DFT results

CaYPd6 in P-6m2 by r2SCAN+SOC → mean density of states in a window of roughly ±0.4 eV centred on EF 0.670 states/eV per atom
Hf2Co2Pt2ZnAl in P-4m2, Cu atom occupying a Zn lattice site (Cu_{Zn}), 1/4 substitution by r²SCAN → mean density of states in a window of roughly ±0.4 eV centred on EF 0.257 states/eV per atom, near-EF spin polarization 81.06 %, largest atomic spin magnetic moment 1.499 Bohr magnetons
FeCo2NiSe6 in R3, Mn atom occupying a Co lattice site (Mn_{Co}) (site 2 of 2), 1/6 substitution by GGA-PBEsol → mean density of states in a window of roughly ±0.4 eV centred on EF 0.747 states/eV per atom, near-EF spin polarization -2.45 %, net magnetic moment of the simulation cell (spin only) 3.308 Bohr magnetons, largest atomic spin magnetic moment 2.369 Bohr magnetons
TaPd2 in Immm, W substituting for Pd, 1 in 18 by GGA-PBEsol → mean density of states in a window of roughly ±0.4 eV centred on EF 0.659 states/eV per atom
Sr3RuO6 in R-3, neutral Sr vacancy, 40-atom cell by r²SCAN → mean density of states in a window of roughly ±0.4 eV centred on EF 0.331 states/eV per atom, near-EF spin polarization 94.35 %, net magnetic moment of the simulation cell (spin only) 6 Bohr magnetons, largest atomic spin magnetic moment 1.000 Bohr magnetons
La2ScGe2 in P4/mbm by GGA-PBEsol → mean density of states in a window of roughly ±0.4 eV centred on EF 0.847 states/eV per atom
VFe4Al3 in P4/mmm, Cu atom occupying a Fe lattice site (Cu_{Fe}) (14-fold site), 1/16 substitution by GGA-PBEsol → mean density of states in a window of roughly ±0.4 eV centred on EF 0.797 states/eV per atom, near-EF spin polarization -36.60 %, largest atomic spin magnetic moment 0.673 Bohr magnetons
Co3AlCu3 in Cm by LDA → mean density of states in a window of roughly ±0.4 eV centred on EF 0.777 states/eV per atom, near-EF spin polarization -45.12 %, largest atomic spin magnetic moment 1.591 Bohr magnetons
Ba2AuSb in P4/mmm, Sr atom occupying a Ba lattice site (Sr_{Ba}), 25% Sr substitution by LDA → mean density of states in a window of roughly ±0.4 eV centred on EF 0.386 states/eV per atom
Sr3Mg2Au4Ga2 in P-3m1, neutral antisite Ga on the Mg sublattice (Ga_{Mg}), 33-atom supercell by GGA-PBEsol → mean density of states in a window of roughly ±0.4 eV centred on EF 0.545 states/eV per atom
TiTaSn4 in I4/mcm by GGA-PBEsol → mean density of states in a window of roughly ±0.4 eV centred on EF 0.666 states/eV per atom
HfTa2TiSi2 in Pmc21 by AM05 → mean density of states in a window of roughly ±0.4 eV centred on EF 0.561 states/eV per atom, excess enthalpy over a mechanical mixture of P4/mbm TaTiSi and P4/mbm HfTaSi 2.277 meV/atom
MoAl5 in P6322, W atom occupying a Mo lattice site (W_{Mo}), 1/6 substitution by HSE06 → mean density of states in a window of roughly ±0.4 eV centred on EF 0.151 states/eV per atom
SrMgAuAg in R3m, La atom occupying a Sr lattice site (La_{Sr}), 1/13 substitution by GGA-PBEsol → mean density of states in a window of roughly ±0.4 eV centred on EF 0.453 states/eV per atom
ScFe2CP in Cmcm by MS-PBEl → mean density of states in a window of roughly ±0.4 eV centred on EF 0.515 states/eV per atom
Ti4MoBi in C2/m, Pb atom occupying a Bi lattice site (Pb_{Bi}), 1/6 substitution by HSE06 → mean density of states in a window of roughly ±0.4 eV centred on EF 0.508 states/eV per atom